When PtY2S (R-3m) is calculated with r²SCAN, the maximum ρλ over the transport axes is 49.3 ×10⁻¹⁶ Ω m².
We ran r2SCAN+rVV10 on NpScLi2Te4 (P2/m) and found that its distance to the convex hull is 33 meV atom⁻¹.
When a Mn-for-Sc substitution in Sc2TeSe2 (Immm) (Δμ at the growth limit of lowest defect ΔHf) is calculated with r2SCAN+rVV10 with HSE06 band edges, the ΔEf(q = +1) with the Fermi energy at the VBM is 1.25 eV, the ΔEf(q = 0) with the Fermi energy at the VBM is 0.99 eV and the ΔEf(q = -1) with the Fermi energy at the VBM is 1.22 eV.
When SnZnAsP (R3m) is calculated with r²SCAN, the rms vibrational amplitude of zinc along a single axis at T = 298 K is 0.110 Å, the rms vibrational amplitude of tin along a single axis at T = 298 K is 0.099 Å, the rms vibrational amplitude of arsenic along a single axis at T = 298 K is 0.097 Å and the rms vibrational amplitude of phosphorus along a single axis at T = 298 K is 0.098 Å.
We ran r²SCAN on LaPt2Al5 (Immm) and found that its electric field gradient (EFG) Vzz at platinum nuclei is 2.06 ×10²¹ V/m² and its η of the EFG at Pt is 0.03.
When Sr2BN2Br (R-3m) (at 300 K) is calculated with r²SCAN, the lattice thermal conductivity is 6.3 W/m·K, the lattice thermal conductivity κl in the absence of isotopic disorder is 6.4 W/m·K, the lattice thermal conductivity at a grain size of 100 nm is 4.8 W/m·K, the lattice thermal diffusivity αL is 4.2 mm²/s and the heat-capacity-weighted anharmonic linewidth (% of frequency) is 1.2.
We ran HSE on Ra2BiF8 (Imm2) and found that its calculated band gap is 1.47 eV.
When PtCoMnNb (Pmmm) is calculated with r²SCAN, the electric field gradient (EFG) Vzz at cobalt nuclei is -0.70 ×10²¹ V/m², the η of the EFG at Co is 0.12, the magnitude of CQ(Co) is 7.13 MHz and the highest pure quadrupole resonance frequency of cobalt is 1.52 MHz.